ordered MgIn₀.₈Al₀.₂ [No. 123] / r2SCAN meta-GGA / formation enthalpy: -0.1 eV atom⁻¹
Rb₂CdZn₂O₄ [No. 12] / MACE-MPA-0 (machine-learned potential) / formation enthalpy: -1.4 eV atom⁻¹
Cd4Sn3GeAs8 [I-4m2] / DFT (PBEsol) / formation enthalpy: 0.0 eV atom⁻¹
alpha-Si₃N₄ [No. 159] / rVV10 (remark: doubtful: it includes the strain energy of another functional's geometry) / formation enthalpy: -1.1 eV atom⁻¹ [measured: formation enthalpy = -828.9 kJ/mol (α)]
SrCuCrAs₂ [No. 119] / WC (remark: doubtful: it includes the strain energy of another functional's geometry) / formation enthalpy: -0.5 eV atom⁻¹
ordered Ca₅N₂Se₀.₅S₁.₅ [No. 1] / SevenNet-0 (machine-learned potential) / formation enthalpy: -1.4 eV atom⁻¹
Bi₂SbTe [No. 166] / SOGGA (remark: doubtful: it includes the strain energy of another functional's geometry) / formation enthalpy: 0.0 eV atom⁻¹
La₂AuP₂O [No. 12] / r2SCAN meta-GGA / formation enthalpy: -2.0 eV atom⁻¹
Ga₈Al₂N₄As₃P₃ [No. 6] / DFT (PBEsol) / formation enthalpy: -0.2 eV atom⁻¹
Ca₂Pd₄AgSb₃ [No. 115] / WC (remark: doubtful: it includes the strain energy of another functional's geometry) / formation enthalpy: -0.7 eV atom⁻¹
CaLa₃Pt₂ [No. 26] / PET-OMat-S (machine-learned potential) / formation enthalpy: -0.8 eV atom⁻¹
Sn₅Ge₇ [No. 8] / r2SCAN meta-GGA / formation enthalpy: 0.1 eV atom⁻¹